First-principles data

GGA-PBEsol gives Ag substituting for Zn in Cd3ZnS2Se2 (space group P3m1) (1 in 4) a substitution energy of 1.69 eV.

LDA gives the As_Ge defect (site 3 of 5) in orthorhombic ordered Sn₀.₅Ge₀.₅ (space group #44) (1 in 15) a substitution energy of 0.24 eV.

GGA-PBEsol predicts that the Ga_Ag defect (9-fold site) in trigonal MgYAg intermetallic (space group #157) (1 in 9) has a substitution energy of -0.73 eV.

GGA-PBE predicts that the Si_As defect in cubic Na₃AsS₄ (space group #217) (1 in 4) has a substitution energy of -1.19 eV.

vdW-DF-cx predicts that Bi substituting for Sn in SnMoS4 (space group P-6m2) (under -2% of biaxial strain in the (0001) plane, 1 in 4) (remark: doubtful: it includes the strain energy of another functional's geometry) has a substitution energy of 1.38 eV.

GGA-PBE gives the Se_Cl defect in cubic Rb₂MoAgCl₆ (rubidium molybdenum silver chloride) (space group #225) (1 in 18) (remark: doubtful: it includes the strain energy of another functional's geometry) a substitution energy of 1.68 eV.

r2SCAN+SOC gives Cd substituting for Al (next to 12 Al) in CuAl3 (space group P4/mmm) (1 in 24) (remark: doubtful: it includes the strain energy of another functional's geometry) a substitution energy of 0.81 eV.

MACE-MPA-0 (machine-learned potential) predicts that the O_N defect in tetragonal TaZrCN (space group #123) (1 in 8) has a substitution energy of -1.47 eV.

GGA-PBEsol predicts that the N_O defect in rutile TiO₂ (space group #136) (1 in 16) has a substitution energy of 4.98 eV.

PET-OMat-S (machine-learned potential) predicts that the Cu_Mg defect in tetragonal MgAg₃ intermetallic (space group #139) (1 in 8) has a substitution energy of 1.00 eV.

SevenNet-0 (machine-learned potential) gives the Bi_Ge defect (site 3 of 3) in rhombohedral SnSi₆Ge₇ (space group #146) (1 in 21) a substitution energy of 1.12 eV.

MACE-MPA-0 (machine-learned potential) predicts that vanadium replacing tungsten in D019 WCo₃ (1 in 6) has a substitution energy of -0.32 eV.

r²SCAN predicts that the In_Ge defect in rhombohedral ordered Ge₀.₁₂₅Si₀.₈₇₅ (space group #146) (1 in 4) has a substitution energy of 0.69 eV.

MACE-MPA-0 (machine-learned potential) gives the In_Cd defect in cubic perovskite CsCdF₃ (space group #221) (1 in 7) a substitution energy of -0.88 eV.

PBE+D3(BJ) predicts that the In_W defect in hexagonal TaWSe₄ (tantalum tungsten selenide) (space group #187) (1 in 4) has a substitution energy of 3.65 eV.

GGA-PBE gives the Sb_Ge defect (3-fold site) in trigonal SnGe₂SeTe₂ (space group #156) (1 in 8) (remark: doubtful) a substitution energy of 0.65 eV.